Computed values

DFT (r2SCAN) predicts that MgLaSn(100) (P4/nmm) (d_slab = 18.4 Å) has a surface energy of 1.0 J/m2. r²SCAN+rVV10 gives Pb6S2SeTe3(010) (C2/m) (d_slab = 19.7 Å) a surface energy of 0.5 J/m2. DFT-PBEsol gives Y3IrNi2Al3(10-10) (P-62m) (d_slab = 6.0 Å) a surface energy of 1.6 J/m2. BEEF-vdW predicts that Ti4Nb4Zn(100) (I4/mmm) (d_slab = 4.7 Å) (remark: doubtful: it includes the strain energy of another functional's geometry) has a surface energy of 2.1 J/m2. DFT-PBEsol predicts that Y2Pd2In(100) (P4/mbm) (d_slab = 15.3 Å) has a surface energy of 1.5 J/m2. DFT (r2SCAN) gives Mg2IrZn2(110) (C2/c) (d_slab = 8.5 Å) a surface energy of 1.0 J/m2. hybrid DFT (HSE06) predicts that BaTiH4(11-20) (R-3m) (d_slab = 5.2 Å) (remark: doubtful: it includes the strain energy of another functional's geometry) has a surface energy of -0.1 J/m2. hybrid DFT (HSE06) predicts that the (110) surface of Y3Zn2Al3 (Cmcm) (8.1 Å film) (remark: doubtful: it includes the strain energy of another functional's geometry) has a surface energy of 1.4 J/m2. r²SCAN+D3(BJ) gives In4SbSe3(100) (I4/mmm) (d_slab = 5.9 Å) a surface energy of 0.4 J/m2. MACE-MPA-0 (machine-learned potential) gives Cs2Tl3Cl5(010) (C2/m) (d_slab = 9.1 Å) a surface energy of 0.1 J/m2. hybrid DFT (HSE06) predicts that OsGa2(001) (Fddd) (d_slab = 10.9 Å) (remark: doubtful: it includes the strain energy of another functional's geometry) has a surface energy of 2.1 J/m2. hybrid DFT (HSE06) predicts that Sr2TiO3F2(100) (P4/nmm) (d_slab = 9.4 Å) has a surface energy of 0.7 J/m2. DFT (r2SCAN) gives Co3Zn(11-20) (P-6m2) (d_slab = 6.3 Å) a surface energy of 2.0 J/m2. SevenNet-l3i5 (machine-learned potential) predicts that the (10-10) surface of LaPd2Ga (R-3m) (7.6 Å film) has a surface energy of 0.9 J/m2. MS-B86bl predicts that the (100) surface of CaRuRhAs2 (I-4m2) (8.2 Å film) (remark: doubtful: it includes the strain energy of another functional's geometry) has a surface energy of 1.3 J/m2. r²SCAN+rVV10 predicts that RuFeIrSi(110) (F-43m) (d_slab = 8.3 Å) (remark: doubtful: it includes the strain energy of another functional's geometry) has a surface energy of 2.4 J/m2. HISS predicts that La3AuAl3Si2(10-10) (P-62m) (d_slab = 12.5 Å) (remark: doubtful: it includes the strain energy of another functional's geometry) has a surface energy of 0.9 J/m2. DFT (r2SCAN) predicts that WFe5Al4(101) (P4/mmm) (d_slab = 8.5 Å) (remark: doubtful: the cell isn't fully relaxed) has a surface energy of 2.2 J/m2. r²SCAN+D4+SOC gives the (010) surface of CdHg2Zn2Se5 (Imm2) (4.2 Å film) (remark: doubtful: it includes the strain energy of another functional's geometry) a surface energy of 0.3 J/m2. PET-OMAD-S (machine-learned potential) predicts that the (100) surface of CaIrB (C2/m) (7.0 Å film) (remark: doubtful) has a surface energy of 1.8 J/m2. hybrid DFT (HSE06) predicts that the (100) surface of Ru2CoNiAl4 (I4/mmm) (10.4 Å film) (remark: doubtful: it includes the strain energy of another functional's geometry) has a surface energy of 2.3 J/m2. MEAM (force field) predicts that MnFe4(010) (Fmmm) (d_slab = 5.9 Å) has a surface energy of 2.2 J/m2. MACE-MPA-0 (machine-learned potential) predicts that RuIr(001) (Pmma) (d_slab = 14.1 Å) has a surface energy of 2.6 J/m2. DFT-PBEsol gives Ba3CaMg2(101) (P4/mmm) (d_slab = 8.2 Å) a surface energy of 0.5 J/m2. hybrid DFT (HSE06) gives Ru2CoNi2Al5(110) (P4/mmm) (d_slab = 6.2 Å) (remark: doubtful: it includes the strain energy of another functional's geometry) a surface energy of 2.1 J/m2. r²SCAN+D3(BJ)+SOC gives AgCdInS3(010) (Cm) (d_slab = 4.1 Å) (remark: doubtful: it includes the strain energy of another functional's geometry) a surface energy of 0.5 J/m2. optB88-vdW predicts that Ca3ZnAl3Ge2(10-10) (P-62m) (d_slab = 12.1 Å) has a surface energy of 1.0 J/m2. PET-MAD-S 1.6 (machine-learned potential) predicts that CaScSe2(100) (P4/nmm) (d_slab = 4.0 Å) has a surface energy of 0.8 J/m2. EAM (force field) gives Pd8Au(100) (I4/mmm) (d_slab = 4.1 Å) a surface energy of 1.8 J/m2. DFT-PBEsol gives the (110) surface of WCr (Pm-3m) (10.6 Å film) a surface energy of 3.6 J/m2. hybrid DFT (HSE06) gives the (010) surface of NaSO2Br (P21/m) (5.5 Å film) (remark: doubtful: it includes the strain energy of another functional's geometry) a surface energy of 0.1 J/m2. AM05 gives the (110) surface of Nb2W2Mo (Fmm2) (5.2 Å film) (remark: doubtful: it includes the strain energy of another functional's geometry) a surface energy of 3.4 J/m2.